Calculated properties

compound & symmetry & method & lattice parameter along the a axis [Å] & lattice parameter b [Å] & c [Å] \\
\hline
InGa3Al2N6 & C222 & r²SCAN & 4.539 & 13.61 & 4.536 \\